First-principles data

* cubic GaN, (110) face, 9.6 Å thick film: PBE+D3(BJ) ionization potential 5.79 eV [measured: GaN (P63mc): ionisation energy = 7.5 eV (p-type; sum of electron affinity and band gap)]
* Ti5CN4 [R-3m, No. 166]: PBE density of states within about 0.4 eV of the Fermi energy 0.390 states/eV per atom
* CuGaSTe [I2_12_12_1, No. 24], substitutional arsenic impurity at the sulfur site (AsS), site fraction 1/8: PBE substitution energy E_sub 1.00 eV
* tantalum niobium carbide (Ta2Nb2C3) [R3m, No. 160]: PBE density of states within about 0.4 eV of the Fermi energy 0.349 states/eV per atom
* tungsten nitride (WN) [P6_3mc, No. 186], (10-10) face, 5.1 Å thick film: rev-vdW-DF2 vacuum work function 5.17 eV [measured: WN (phase not stated): work function = 5 eV]
* PtNiSi2 [P4mm], (110) surface, 6.9 Å film: LDA vacuum work function 5.21 eV
* L10 NiFe [P4/mmm], (110) surface, 7.1 Å film: PBE density of states within about 0.2 eV of the Fermi energy 1.096 states/eV per atom, spin polarization P close to the Fermi level -71.09 %, maximum local spin moment 2.956 μ_B
* rock salt ScN [Fm-3m, No. 225], substitutional silicon impurity at the nitrogen site (SiN), site fraction 1/16: LDA (remark: doubtful: it includes the strain energy of another functional's geometry) substitution energy E_sub 7.74 eV